DFT results

Calculations on the (31-2) surface of Fe-Ir compound Fe₃Ir₈ (space group C2/m, No. 12) (outermost layer Fe₃Ir₈, subsurface Fe₃Ir₈) with r2SCAN yield an outer atoms move out from slab middle (Ir) of -0.06 Å and an outer atoms move out from slab middle (Fe) of -0.02 Å.
With r2SCAN, we obtain for the (31-1) surface of Y₂Mo₂C₃ (yttrium molybdenum carbide) (space group C2/m, No. 12) (outermost layer Mo, subsurface Y₂C₃) an outer atoms move out from slab middle (Mo) of -0.28 Å.
Calculations on the (001) surface of K3LiP2O7 (space group C2221) (ending in half a plane of K over O) with r2SCAN yield an outer atoms move out from slab middle (K) of -0.29 Å.
With r2SCAN, we obtain for CoAg₂Ba₂O₂Se₂(001) (space group I4/mmm, No. 139) (outermost layer a half layer of Ag, subsurface Se) an outer atoms move out from slab middle (Ag) of -0.57 Å.
With r2SCAN, we obtain for the (101) surface of Au₃SnSb₂ (gold tin antimonide) (space group I4/mmm, No. 139) (outermost layer a half layer of Sn, subsurface Au) an outer atoms move out from slab middle (Sn) of -0.17 Å.
With r2SCAN, we obtain for the (100) surface of SrZnV₂O₇ (strontium zinc vanadium oxide) (space group P2₁/c, No. 14) (outermost layer O, subsurface O and SrZnVO₂) an outer atoms move out from slab middle (O) of -0.08 Å.
Calculations on the (10-11) surface of ScRe2 (space group P63/mmc) (ending in half a plane of Re over ScRe) with r2SCAN yield an outer atoms move out from slab middle (Re) of -0.18 Å.
With r2SCAN+rVV10, we obtain for MgCaSrSbP(100) (space group Cmc2₁, No. 36) (outermost layer MgCaSrSbP, subsurface MgCaSrSbP) an outer atoms move out from slab middle (Sb) of 0.03 Å, an outer atoms move out from slab middle (Mg) of -0.09 Å, an outer atoms move out from slab middle (Sr) of -0.11 Å, an outer atoms move out from slab middle (P) of -0.01 Å and an outer atoms move out from slab middle (Ca) of -0.11 Å.
With r2SCAN, we obtain for the (011) surface of Y-Ni-Sn compound Y₂Ni₂Sn (space group Immm, No. 71) (outermost layer YNi, subsurface Sn) an outer atoms move out from slab middle (Ni) of -0.32 Å and an outer atoms move out from slab middle (Y) of -0.04 Å.
With r2SCAN+U, we obtain for the (110) surface of rutile MnF2 (space group P42/mnm) (ending in F over Mn2F2) an outer atoms move out from slab middle (F) of -0.06 Å.
With r2SCAN+rVV10, we obtain for the (10-10) surface of BaAuSb (barium gold antimonide) (space group P6₃/mmc, No. 194) (outermost layer a half layer of Ba, subsurface AuSb) an outer atoms move out from slab middle (Ba) of -0.23 Å.
Calculations on rocksalt zirconium monoarsenide(110) (outermost layer a half layer of ZrAs, subsurface ZrAs) with r2SCAN yield an outer atoms move out from slab middle (Zr) of -0.36 Å and an outer atoms move out from slab middle (As) of 0.13 Å.
With r2SCAN, we obtain for the (001) surface of CsNdP4O12 (space group P21) (ending in O over P and O) an outer atoms move out from slab middle (O) of -0.04 Å.
With r2SCAN, we obtain for the (101) surface of Sr-Mg-Pd compound SrMgPd (space group Pnma, No. 62) (outermost layer SrPd, subsurface Sr) an outer atoms move out from slab middle (Pd) of -0.34 Å and an outer atoms move out from slab middle (Sr) of 0.13 Å.
Calculations on the (110) surface of Pt3In7 (space group Im-3m) (ending in half a plane of In over Pt) with r2SCAN yield an outer atoms move out from slab middle (In) of -0.26 Å.
Calculations on the (100) surface of Ni-Cu-Al compound Ni₂CuAl₃ (space group P4/mmm, No. 123) (outermost layer a half layer of Al, subsurface Ni₂Cu) with r2SCAN yield an outer atoms move out from slab middle (Al) of -0.08 Å.
With r2SCAN, we obtain for AlCuTeO₆(110) (space group P4₂nm, No. 102) (outermost layer 3 O, subsurface Cu₂Al₂Te₂O₆) an outer atoms move out from slab middle (O) of 0.07 Å.
With r2SCAN, we obtain for the (121) surface of Sr-Mg-In compound Sr₃Mg₄In₄ (space group Immm, No. 71) (outermost layer Mg, subsurface In) an outer atoms move out from slab middle (Mg) of -0.13 Å.
Calculations on half-Heusler BiPdHo(100) (outermost layer a half layer of Pd, subsurface HoBi) with r2SCAN yield an outer atoms move out from slab middle (Pd) of -0.42 Å.
With r2SCAN, we obtain for Ti₈GeSi₇(001) (space group P-1, No. 2) (outermost layer Ti₄GeSi₃, subsurface Ti₄Si₄) an outer atoms move out from slab middle (Ti) of -0.18 Å, an outer atoms move out from slab middle (Si) of 0.09 Å and an outer atoms move out from slab middle (Ge) of 0.17 Å.
With r2SCAN+rVV10, we obtain for the (001) surface of RbNaS (rubidium sodium sulfide) (space group P4/nmm, No. 129) (outermost layer Rb, subsurface S) an outer atoms move out from slab middle (Rb) of -0.01 Å.
With r2SCAN, we obtain for Mg₅Se₄S(010) (space group Immm, No. 71) (outermost layer Mg₅Se₄S, subsurface Mg₅Se₄S) an outer atoms move out from slab middle (Mg) of -0.14 Å, an outer atoms move out from slab middle (Se) of 0.11 Å and an outer atoms move out from slab middle (S) of -0.02 Å.
Calculations on the (111) surface of LaRu2B2 (space group Fddd) (ending in La over B) with r2SCAN yield an outer atoms move out from slab middle (La) of -0.10 Å.
Calculations on the (10-14) surface of Ba₂Re₆S₁₁ (barium rhenium sulfide) (space group R-3c, No. 167) (outermost layer S, subsurface S, Re and S) with r2SCAN yield an outer atoms move out from slab middle (S) of -0.02 Å.